scalar-relativistic Hartree-Fock gives a pair of neutral Fe and Se atoms in vacuum (most stable electronic state found, E = 0 for the dissociated atoms) (remark: not checked against measurements) an interaction energy (0.6 Å apart) of 798.1 eV, an interaction energy (0.7 Å apart) of 475.6 eV, an interaction energy (0.8 Å apart) of 287.9 eV, an interaction energy (0.9 Å apart) of 176.3 eV, an interaction energy (1 Å apart) of 109.6 eV and an interaction energy (1.1 Å apart) of 69.39 eV.
r2SCAN on r2SCAN+rVV10 geometries predicts that a C atom (bonded to 3 H and C; one of 3 alike) of gaseous pivalic acid (tBuCOOH) (isolated, in vacuum) has a Bader charge of C (ground state) of -0.01 e, a Bader charge of C (with the core hole, counting its charge) of -1.09 e and a range of the initial-state C 1s shifts over the like atoms (highest less lowest) of 0.24 eV.
LAK on r2SCAN geometries gives a Zn atom (bonded to 4 O at 1.96 to 2.05 Å) (the lower in coupling of 2 such) in a-InGaZnO (In:Ga:Zn = 2:1:3) (defect-free, melt-quenched sample 2) (remark: such values missed their lab check; a learned potential made the glass) a quadrupole coupling C_Q of ⁶⁷Zn of -19.1 MHz.
B2GP-PLYP-D3(BJ)//ωB97X-D3(BJ) gives the gas-phase dissociative electron attachment e⁻ + InEt(hmds) → InEt + hmds⁻ (hmds: bis(trimethylsilyl)amido) (remark: not checked against measurements) a thermochemical threshold energy at 0 K of -0.40 eV.
rev-vdW-DF2//r2SCAN+rVV10 predicts that the reaction O-H* + MoO2Cl2 → O-MoO2Cl* + HCl at a full inhibitor layer of benzotriazole (bound by benzotriazole + OH* → C6H4N3* + H2O; 3.6 per nm²) on amorphous Al2O3 with 7.2 OH per 100 Å² of surface (1.11 nm² supercell) (remark: not checked against measurements; one patch of a glass that a learned potential made; the slab has a lower form) has a transition-state energy (relative to the separated reactants) of 1.15 eV, an activation barrier (from the adsorbed state) of 1.57 eV, a reaction energy (from the separated reactants to the adsorbed products) of 0.66 eV and a reaction energy (from the separated reactants to the separated products) of 1.12 eV.
r2SCAN+rVV10 gives the band of the Si-Cl stretch of Cl bonded to Si (2 modes per cell) at the reacting site after the step SiH2Cl2(g) → SiH2Cl* + Cl* (at the two atoms of one dimer (bare Si and bare Sn)) on otherwise H-covered Si(001)-2×1 (2.4 nm² cell) (remark: not checked against measurements; this method's intensities are noisy on Si and Ge, and weak ones by twofold or more; the product may have lower forms) an infrared intensity (per cell, field normal to the surface) of 37 km/mol.
BEEF-vdW on rescaled rev-vdW-DF2 geometries gives Cu_Ru in Ru(10-10) (site depth 4.6 Å) (remark: the same calculation in rev-vdW-DF2 missed its lab check on pure metals) a substitution energy (Cu taken from solid Cu, Ru returned to solid Ru) of 0.81 eV.
r²SCAN gives an In atom (bonded to 5 O and 1 H; to 6 O without the defect; 2.40 Å from the defect) at interstitial H (charge -1; as H on metal; nearest metals Zn at 1.6 Å, In at 1.9 Å, In at 2.4 Å, In at 3.1 Å and In at 3.2 Å) in a-InGaZnO (In:Ga:Zn = 4:2:3) (remark: not checked against measurements; a learned potential made the glass; usually not the lowest form at this charge; includes a lasting rearrangement of the glass; without the cell's charged background, about 0.2 eV higher per unit of positive charge; with the core hole its sign may differ) an initial-state In 1s binding-energy shift (relative to its element's mean in the defect-free film) of 0.11 eV and an initial-state In 1s binding-energy shift (relative to the same atom without the defect) of 0.33 eV.